Q: What does ωB97X-D3(BJ) give for gaseous Ir(dmae) (name: (2-dimethylaminoethoxo)iridium)?
A: The r(Ir-O) is 1.938 Å, the r(Ir-N) is 2.022 Å and the N–Ir–O valence angle is 87 °.

Q: What does r2SCAN give for boron at the coherent interface between Rh(111) and Ru(0001) (one solute atom per 0.75 nm², with Ru strained -0.6% and -0.6% to fit a 1:1 surface-cell match at 0° rotation) (remark: this method missed its lab check; an idealized interface, with no sites tried inside the Ru; the host has moments that may be an artifact; the conductor would break within itself first)?
A: The Δ(2γ_int) per solute atom in the Rice-Wang model, solute on the Rh fracture surface (negative = embrittling) is -0.25 eV and the solute-induced change in work of separation, with the solute on the Rh side after fracture is -0.05 J/m2.

Task: estimate the BEEF-vdW on rescaled rev-vdW-DF2 geometries result for the O_Al defect 4.4 Å beneath the Al/Ir-terminated (110) surface of IrAl (O displaced from the lattice site after relaxation) (remark: the same calculation in rev-vdW-DF2 missed its lab check on pure metals; a whole plane shifted sideways, so it may depend on the slab's size).
Answer: O-for-Al substitutional energy with μ(O) = E(H<sub>2</sub>O, gas) − E(H<sub>2</sub>, gas) and μ(Al) = E(solid Al) per atom 5.74 eV

Q: What does HSE06 on r2SCAN geometries give for the O atom (of those within 4 Å) whose 1s level changes most at an O vacancy holding one H (charge -1; with two electrons trapped on metals) in amorphous indium gallium zinc oxide with an atomic ratio of In:Ga:Zn = 2:3:1 (remark: such values missed their lab check; a learned potential made the glass; most sites may ionize in a larger cell; some sites include a lasting rearrangement of the glass; most sites are probably less stable than at charge +1)?
A: The average absolute ¹⁷O quadrupole coupling constant C_Q for 6 sites is 4.54 MHz, the minimum absolute nuclear quadrupole coupling constant C_Q of oxygen-17 among 6 sites is 3.04 MHz, the largest absolute ¹⁷O NQCC (C_Q) of 6 oxygen sites is 6.02 MHz and the ¹⁷O NQCC (C_Q) magnitude scatter (1σ, N = 6 sites) is 1.26 MHz.

Q: What does optB88-vdW//rev-vdW-DF2 give for cyclo-CCCHCHCH/Al<sub>3</sub>Sc(111) (Al/Sc termination) (remark: the same calculation in rev-vdW-DF2 missed its lab check)?
A: The formation energy referenced to gas-phase CH<sub>4</sub> and H<sub>2</sub> is 5.13 eV.

Task: estimate the PBEsol + non-self-consistent spin-orbit coupling on rescaled r2SCAN geometries result for a free-standing 0.79 nm diameter [0001] nanowire of Pd2Si (space group P-62m) (12 atoms per repeat, as Pd8Si4, 300 K, current along the wire) (remark: not checked against measurements; very sensitive to the Fermi level).
Answer: Sharvin conductance at a Fermi-level offset of -0.2 eV 1.79 G₀, Sharvin conductance at a Fermi-level offset of -0.1 eV 3.19 G₀, Sharvin conductance at a Fermi-level offset of +0.1 eV 1.42 G₀ and Sharvin conductance at a Fermi-level offset of +0.2 eV 1.01 G₀

Q: What does optB88-vdW//rev-vdW-DF2 give for H<sub>2</sub> adsorbed on the (10-12) facet of TaSi<sub>2</sub> with Si as the terminating layer (remark: the same calculation in rev-vdW-DF2 missed its lab check)?
A: The adsorption energy ΔE<sub>ads</sub> (exothermic negative) is -0.07 eV.

Task: estimate the HSE06 result for C-site I in 4H-silicon carbide (Wyckoff 2b site, 4-fold coordinated by Si, mean neighbour distance 1.88 Å) (remark: this charge state isn't settled).
Answer: nearest-neighbour I–Si distance, charge state +3 2.40 Å, displacement of I from the lattice site in charge state +3 0.02 Å, nearest-neighbour I–Si distance, charge state +2 2.39 Å, displacement of I from the lattice site in charge state +2 0.09 Å, nearest-neighbour I–Si distance, charge state +1 2.40 Å and displacement of I from the lattice site in charge state +1 0.09 Å